First-principles data

GaN(0001):Cl (3 Cl per 4 top Ga), ligand transfer Cl* + H(Me2amd) → Me2amd* + HCl (Me2amd = N,N'-dimethylacetamidinate), which hands Me2amd to a top Ga atom (originally bonded to 3 N and 2 Cl), 1.05 nm² surface cell / HSE06-D3(BJ)//r2SCAN+rVV10 (remark: r2SCAN+rVV10 missed its lab check on barriers; a higher saddle may lie on the way; a lower path may exist; includes a rearrangement after desorption; the polar slab has an unscreened field; the saddle may be that of another motion) / highest overall barrier between any state and a later state, with the desorption step counted: 1.55 eV
outward diffusion of N at the Ru(10-11) surface, the most weakly bound atom of an adsorbed layer of 4.5 N atoms/nm² (3 per cell), with the others left on the surface, from its most stable site up to 2.15 Å deep to that on the surface / rev-vdW-DF2 (remark: not checked against measurements) / overall energy barrier without zero-point correction: 0.01 eV / barrier zero-point correction ΔZPE: -0.01 eV / kinetic prefactor (300 °C): 5.8e+12 s⁻¹
HfO2(-111) (monoclinic, fluorinated surface, 18.3 F/nm²), ligand transfer F* + Al(CH3)3 → CH3* + AlF(CH3)2, which hands CH3 to a top Hf atom (originally bonded to 5 F and 3 O; already with 1 CH3 in place of as many F), 1.31 nm² surface cell / rev-vdW-DF2//r2SCAN+rVV10 (remark: r2SCAN+rVV10 missed its lab check on barriers; a higher saddle may lie on the way; a surface atom is also pulled from its site; the product has a lower form; the starting surface has a lower form; the surface is metastable, as it has a lower form) / highest overall barrier between any state and a later state, with the desorption step counted: 2.15 eV
outward migration of hydrogen at the Rh(211) stepped surface, 1.4 H atoms/nm², from the lowest-energy site at a depth of 2.15–4.3 Å to the lowest-energy site within 2.15 Å below the surface / r2SCAN+rVV10 on rescaled rev-vdW-DF2 geometries (remark: the same calculation in rev-vdW-DF2 missed its lab check; the slab may have a lower magnetic state) / overall energy barrier without zero-point correction: 0.43 eV
outward diffusion of H at the Ni-terminated δ-Ni2Si(100) surface, axes b < a < c, the most weakly bound atom of an adsorbed layer of 9.6 H atoms/nm² (5 per cell), with the others left on the surface, from its most stable site up to 2.15 Å deep to that on the surface / RPBE on rescaled rev-vdW-DF2 geometries (remark: not checked against measurements) / overall energy barrier without zero-point correction: 0.35 eV
RuAl(110) with 1.0 Cl per nm² on its terrace, etch step *Ru + *Cl → RuCl(g) (the Ru is an adatom, and takes Cl from the terrace), 1.00 nm² cell / r2SCAN+rVV10 (remark: not checked against measurements; its electronic state is in doubt; r2SCAN+rVV10's magnetism here may be an artefact; the open-shell product is less sure) / highest overall barrier between any state and a later state, with the desorption step counted: 5.40 eV
amorphous Si2N2O with NH2, OH and NH surface densities of 1.7, 3.4 and 3.4 nm⁻², respectively, etch step (*N)(*O)2Si(OH) + H2O(g) + H2O(g) → (*N)(*O)Si(OH)2 + *OH + H2O(g) (H2O breaking the Si-O back bond, with a second H2O as the proton's relay), at the Si atom initially coordinated to three O at 1.62, 1.63 and 1.63 Å and one N at 1.71 Å, breaking the 1.63 Å bond, 1.18 nm² supercell / r2SCAN+rVV10 (remark: this method missed its lab check on barriers; a better way to the gas may need less; its edge-sharing tetrahedra may be unusually reactive; one patch of a glass that a learned potential made; one site of one small amorphous model; the surface is metastable, as it has a lower form) / maximum energy increase from any state to any later state along the reaction path, counting desorption: 1.63 eV
HfF4(100) with one added HfF4 unit, ligand transfer F* + Sn(acac)2 → acac* + SnF(acac), which hands acac to the added Hf atom (originally bonded to 6 F), 1.52 nm² surface cell / HSE06-D3(BJ)//r2SCAN+rVV10 (remark: r2SCAN+rVV10 missed its lab check on barriers; a lower path may exist; a more strongly bound state lies off this path) / highest overall barrier between any state and a later state, with the desorption step counted: 1.40 eV
outward diffusion of H at the Al-terminated Al3Ti(110) surface, the most weakly bound atom of an adsorbed layer of 10.0 H atoms/nm² (7 per cell), with the others left on the surface, from its most stable site 2.15 to 5 Å deep to that up to 2.15 Å deep / rev-vdW-DF2 (remark: not checked against measurements) / overall energy barrier without zero-point correction: 0.95 eV / barrier zero-point correction ΔZPE: -0.01 eV / kinetic prefactor (300 °C): 8.3e+12 s⁻¹
inward transport of N at the Si-terminated C49-TiSi2(021) surface, axes a < c < b, the most weakly bound atom of an adsorbed layer of 4.9 N atoms/nm² (4 per cell), with the others left on the surface, from its most stable site up to 2.37 Å deep to that 2.37 to 4.73 Å deep / r2SCAN+rVV10 on rescaled rev-vdW-DF2 geometries (remark: not checked against measurements; the real surface would probably be partly covered by its own adatoms) / overall energy barrier without zero-point correction: 2.85 eV
6-coordinate surface site on α-AlF3(01-12), ligand transfer F* + HCl → Cl* + HF, which hands Cl to a top Al atom (originally bonded to 6 F), 1.92 nm² surface cell / ωB97M-V//r2SCAN+rVV10 (remark: r2SCAN+rVV10 missed its lab check on barriers; a higher saddle may lie on the way; a lower path may exist; a more strongly bound state lies off this path; the barrier may be largely the molecule's release from another site; the saddle may be that of another motion) / highest overall barrier between any state and a later state, with the desorption step counted: 1.32 eV
H in-diffusion at the ferromagnetic Ni(111) surface, initial state: most stable surface site, final state: most stable subsurface site down to 2.15 Å, moving atom: the most weakly adsorbed of 7 H per cell (14.7 nm⁻²), others remain adsorbed / r2SCAN+rVV10 on rescaled rev-vdW-DF2 geometries (remark: not checked against measurements; the saddle leads to a state with another adatom moved) / overall energy barrier without zero-point correction: 0.78 eV
α-quartz SiO2(0001) with 9.7 F per nm², etch step (*O)SiF3 + H(g) → *O• + SiHF3(g) (H• breaking the last Si-O back bond, from the Si side; once the site has reacted with 1 HF), 1.44 nm² cell / HSE06-D3(BJ)//r2SCAN+rVV10 with a CCSD(T) cluster correction (remark: this method missed its lab check on barriers; a lower path may exist; semilocal DFT tends to lower or remove radicals' barriers) / maximum energy increase from any state to any later state along the reaction path, counting desorption: 2.81 eV
N ingress at the Al-terminated (110) face of Al3Ta, 1.4 N atoms/nm², from the lowest-energy site within 2.15 Å below the surface to the lowest-energy site at a depth of 2.15–5 Å / BEEF-vdW on rescaled rev-vdW-DF2 geometries (remark: not checked against measurements) / overall energy barrier without zero-point correction: 1.18 eV
β-ZrF4(100) decorated with a single ZrF4 unit, ligand transfer F* + SiCl4 → Cl* + SiFCl3, which hands Cl to the added Zr atom (originally bonded to 6 F; already with 2 Cl in place of as many F), 1.54 nm² surface cell / r2SCAN+rVV10 (remark: this method missed its lab check on barriers; the product has a lower form) / highest overall barrier between any state and a later state, with the desorption step counted: 1.03 eV
fluorinated bixbyite Y2O3(111), with 9.3 F per nm², etch step *YF3 + *O + HF(g) + H2O(g) → *YF3-F + *O-H + H2O(g) (HF splitting its H-F bond over YF3 and O, with H2O as the proton's relay), 1.94 nm² surface cell / r2SCAN+rVV10 (remark: not checked against measurements; a better way to the gas may need less; the surface has many forms, and lower ones may exist) / maximum energy increase from any state to any later state along the reaction path, counting desorption: 1.31 eV
C ingress at the Sc-terminated (010) face of ScSi, lattice constants c < a < b, 1.7 C atoms/nm², from the most stable on-surface site down to the most stable site within 2.15 Å of the surface / RPBE on rescaled rev-vdW-DF2 geometries (remark: not checked against measurements; run without spin, though it may be magnetic) / overall energy barrier without zero-point correction: 0.77 eV
amorphous Ta2O5 with 4.7×10¹⁴ OH/cm², reaction O-H* + O-Hf(NMe2)3* → (O)2Hf(NMe2)2* + HNMe2 (later ligand exchange; following O-H* + Hf(NMe2)4 → O-Hf(NMe2)3* + HNMe2; the grafted Hf is bonded to one O and one OH of the surface), 1.27 nm² surface cell / RPBE//r2SCAN+rVV10 (remark: r2SCAN+rVV10 missed its lab check on barriers; one patch of a glass that a learned potential made; the path ends above the lowest product, and the step's own rise may be far lower; the starting surface has a lower form) / energetic span δE, max(E_j − E_i) with state j after state i, desorption included: 1.08 eV
hydroxylated α-Al2O3(0001), with 15.3 bridging OH per nm², reaction OH* + H2O2 → OOH* + H2O (surface group's replacement), 1.37 nm² cell / r2SCAN+rVV10 (remark: not checked against measurements; a lower path may exist; the path ends above the lowest product, and the step's own rise may be far lower; the product isn't quite the equation's) / overall barrier height including desorption, max(E_j − E_i) over all states i and later states j: 3.16 eV
Ti(0001) with 3.4 Br/nm² on the terrace, etch step *TiBr2 + *Br → TiBr3(g) (the Ti is an adatom, and takes Br from the terrace), 1.19 nm² surface cell / r2SCAN+rVV10 (remark: not checked against measurements; a higher saddle may lie on the way; r2SCAN+rVV10's magnetism here may be an artefact; the open-shell product is less sure) / highest overall barrier between any state and a later state, with the desorption step counted: 5.17 eV
LiF (100), ligand transfer F* + SiHCl(CH3)2 → H* + SiFCl(CH3)2, which hands H to a top Li atom (originally bonded to 5 F), 1.18 nm² surface cell / r2SCAN+rVV10 (remark: this method missed its lab check on barriers; a lower path may exist; a surface atom is also pulled from its site; the product has a lower form; the saddle may be that of another motion) / highest overall barrier between any state and a later state, with the desorption step counted: 3.54 eV
outward hopping of C at the Si termination of ZrSi2(021), axes c < a < b, 1.6 C atoms/nm², from its most stable site 2.58 to 5.16 Å deep to that up to 2.58 Å deep / rev-vdW-DF2 (remark: not checked against measurements) / overall energy barrier without zero-point correction: 0.84 eV / barrier zero-point correction ΔZPE: -0.04 eV / kinetic prefactor (300 °C): 9.9e+12 s⁻¹
outward migration of oxygen at the Ir(211) stepped surface, 5.5 O/nm² adlayer (4/cell), weakest-bound atom, 2.15–4.3 Å deep → subsurface ≤ 2.15 Å deep, most stable site of each range, rest on the surface / rev-vdW-DF2 (remark: not checked against measurements) / overall energy barrier without zero-point correction: 2.02 eV / barrier zero-point correction ΔZPE: -0.04 eV / kinetic prefactor (300 °C): 1e+13 s⁻¹
hydroxylated wurtzite ZnO(0001) surface with a bridging OH density of 5.6 nm⁻², reaction O-H* + Ta(NMe2)5 → O-Ta(NMe2)4* + HNMe2 (first ligand exchange), 1.08 nm² surface cell / RPBE//r2SCAN+rVV10 (remark: r2SCAN+rVV10 missed its lab check on barriers; the path ends above the lowest product, and the step's own rise may be far lower; the polar slab has an unscreened field) / energetic span δE, max(E_j − E_i) with state j after state i, desorption included: 1.37 eV
outward diffusion of N at the Si-terminated tetragonal WSi2(112) surface, the most weakly bound atom of an adsorbed layer of 9.7 N atoms/nm² (8 per cell), with the others left on the surface, from its most stable site 2.15 to 4.3 Å deep to that up to 2.15 Å deep / BEEF-vdW on rescaled rev-vdW-DF2 geometries (remark: not checked against measurements; the layer reconstructs the surface, and other reconstructions may be lower) / overall energy barrier without zero-point correction: 0.82 eV
hydroxylated monoclinic ZrO2(-111) with 2.3 terminal OH, 2.3 bridging OH and 2.3 H2O per nm², reaction O-H* + Sn(NMe2)4 → O-Sn(NMe2)3* + HNMe2 (first ligand exchange), 1.33 nm² surface cell / ωB97M-V//r2SCAN+rVV10 (remark: r2SCAN+rVV10 missed its lab check on barriers; a barrierless path may exist; a lower path may exist; the path ends above the lowest product, and the step's own rise may be far lower) / energetic span δE, max(E_j − E_i) with state j after state i, desorption included: 1.05 eV
outward diffusion of O at the Co/Si-terminated CoSi(100) surface, the most weakly bound atom of an adsorbed layer of 5.1 O atoms/nm² (4 per cell), with the others left on the surface, from its most stable site up to 2.15 Å deep to that on the surface / BEEF-vdW on rescaled rev-vdW-DF2 geometries (remark: not checked against measurements; the saddle leads to a state with another adatom moved) / overall energy barrier without zero-point correction: 0.15 eV
inward C diffusion at Mo(111), θ_C = 1.9 atoms/nm², lowest surface minimum → lowest subsurface minimum ≤ 2.15 Å deep / r2SCAN+rVV10 on rescaled rev-vdW-DF2 geometries (remark: the same calculation in rev-vdW-DF2 missed its lab check) / overall energy barrier without zero-point correction: 2.49 eV
outward diffusion of B at the Si-terminated MnP-type RhSi(011) surface, axes b < a < c, 1.3 B atoms/nm², from its most stable site up to 2.15 Å deep to that on the surface / r2SCAN+rVV10 on rescaled rev-vdW-DF2 geometries (remark: not checked against measurements; metastable, as a structure with a displaced host atom lies lower) / overall energy barrier without zero-point correction: 0.73 eV
inward diffusion of P at the Cu(100) surface, 1.7 P atoms/nm², from its most stable site on the surface to that 2.15 to 4.3 Å deep / rev-vdW-DF2 (remark: not checked against measurements; the saddle leads to a state with a displaced host atom) / overall energy barrier without zero-point correction: 3.22 eV / barrier zero-point correction ΔZPE: 0 eV / kinetic prefactor (300 °C): 3.2e+12 s⁻¹
hydroxylated anatase TiO2(001) with 4.7 terminal OH/nm², etch step *Ti + *OH + HI(g) → *Ti-I + H2O(g) (HI turning OH into H2O), 1.28 nm² surface cell / HSE06-D3(BJ)//r2SCAN+rVV10 (remark: not checked against measurements; a barrierless path may exist; a better way to the gas may need less; a higher saddle may lie on the way; the saddle covers only a later part of the step; the saddle may be that of another motion) / highest overall barrier between any state and a later state, with the desorption step counted: 1.83 eV
inward diffusion of S at the Pd(111) surface, 1.7 S atoms/nm², from its most stable site up to 2.15 Å deep to that 2.15 to 4.3 Å deep / rev-vdW-DF2 (remark: not checked against measurements; a host atom moved far off its site; the saddle leads to a state with a displaced host atom) / overall energy barrier without zero-point correction: 1.64 eV / barrier zero-point correction ΔZPE: -0.02 eV / kinetic prefactor (300 °C): 5.5e+12 s⁻¹